crystal  symmetry  theory  remark  result
In2Ga6Al  Cmmm  r2SCAN  -  energy of formation 0.1 eV/atom
Rb2CeTeO6  Fm-3m  r2SCAN  -  distance to the next conduction band 0.10 eV; hole mass 2.1 m_e; hole density of states mass 8.6 m_e; effective density of valence states at 300 K 6.4e+20 per cm³; distance to the next valence band 0.00 eV
ScRh3Al2  P-3m1  r2SCAN  -  wavelength (dip in reflectance) 460 nm; reflectance (dip in reflectance) 36 %
YRh3P2  C2/m  r2SCAN  -  states at the Fermi level per eV per atom of its element (Y 4d) 0.21; states at the Fermi level per eV per atom of its element (Rh 4d) 0.34; states at the Fermi level per eV per atom of its element (P 3p) 0.15
AgZn3  P63/mmc  r2SCAN  -  field gradient Vzz (Ag) -0.50 ×10²¹ V/m²; field gradient's asymmetry (Ag) 0.00; field gradient Vzz (Zn) -0.56 ×10²¹ V/m²; field gradient's asymmetry (Zn) 0.89; quadrupole coupling size (Zn) 1.64 MHz; highest NQR line (Zn) 0.442 MHz
Cu2GaAlSe4  I-4  r2SCAN  -  shear modulus 31.9 GPa; Young's modulus 83.1 GPa; Poisson ratio 0.30; density 5.16 g/cm³; hydrostatic bulk modulus 70.9 GPa; universal anisotropy index 0.78
WPt3  I4/mmm  r2SCAN  -  permittivity at 633 nm (ε1) 14; permittivity at 633 nm (ε2) 28
C12H13ClO  Cc  r2SCAN+rVV10  -  mean electron mass 6.00 m_e
YZnSn  P63/mmc  r2SCAN  -  resistivity times mean free path along worst axis 83.7 ×10⁻¹⁶ Ω m²
BaIr2P2  I4/mmm  r2SCAN  -  permittivity at 633 nm (ε1) 4.4; permittivity at 633 nm (ε2) 11
Rb2PaI2Cl4  I4/mmm  r2SCAN+rVV10  -  field gradient Vzz (Rb) 1.50 ×10²¹ V/m²; field gradient's asymmetry (Rb) 0.00; quadrupole coupling size (Rb) 4.85 MHz; highest NQR line (Rb) 2.42 MHz; field gradient Vzz (I) 5.43 ×10²¹ V/m²; field gradient's asymmetry (I) 0.00
Ba3Ge4As6  P21/m  r2SCAN+rVV10  -  electrons per atom (filled shells, Ba 5p) 6.0; band centre from the valence band top (filled shells, Ba 5p) -13.68 eV; electrons per atom (filled shells, Ge 4s) 1.3; band centre from the valence band top (filled shells, Ge 4s) -9.26 eV; electrons per atom (filled shells, Ge 4p) 2.5; electrons per atom (filled shells, As 4s) 1.7
Ca2Pd5In  I4/mmm  r2SCAN  -  absorption of a small sphere in water (400 to 700 nm) 17 μm²/μm³; absorption of a small sphere in water (700 to 1350 nm) 4.3 μm²/μm³
LiPb2GaCl6  R3  r2SCAN+rVV10  -  quadrupole coupling size (Ga) 2.78 MHz; highest NQR line (Ga) 1.39 MHz
PbBiF7  P21  r2SCAN  -  distance to the next valence band 1.32 eV
Mg2IrP  Amm2  r2SCAN  -  elastic constant (C11) 100 GPa; elastic constant (C12) 67.5 GPa; elastic constant (C13) 93.1 GPa; elastic constant (C22) 128 GPa; elastic constant (C23) 55.8 GPa; elastic constant (C33) 167 GPa
Al5O3N3  Pmm2  r2SCAN + SOC  -  valence spin splitting 0.00 meV; conduction spin splitting 0.00 meV
Hf2Ga2Al  C2/m  r2SCAN  -  electrons per atom (filled shells, Al 3p) 2.2; band centre from the Fermi level (filled shells, Al 3p) -3.88 eV
Ca4Ga2Al  R-3m  r2SCAN  -  quadrupole coupling size (Al) 0.320 MHz; highest NQR line (Al) 0.096 MHz
Nb2CrRu  Fm-3m  r2SCAN  -  permittivity at 633 nm (ε1) -9.8; permittivity at 633 nm (ε2) 46
Sr2AgMoO6  P21/c  r2SCAN  elastically unstable  elastic constant (C44) 60.4 GPa; elastic constant (C55) 52.6 GPa; elastic constant (C66) -65.8 GPa; elastic constant (C15) 4.0 GPa; elastic constant (C25) -8.5 GPa; elastic constant (C35) 16.4 GPa
Ti5NbRh2  I4/mmm  r2SCAN  -  electrons per atom (filled shells, Ti 3d) 2.9; band centre from the Fermi level (filled shells, Ti 3d) -1.60 eV; electrons per atom (filled shells, Nb 4d) 4.6; band centre from the Fermi level (filled shells, Nb 4d) -1.58 eV; electrons per atom (filled shells, Rh 4d) 8.3; band centre from the Fermi level (filled shells, Rh 4d) -3.16 eV
RaGa2GeS6  P1  HSE06  -  calculated band gap 3.8 eV
La6Ga11TaO28  C2  r2SCAN  -  electron mass (along c) 0.43 m_e; electron mass (along b) 0.60 m_e; electron mass (normal to the bc plane) 0.62 m_e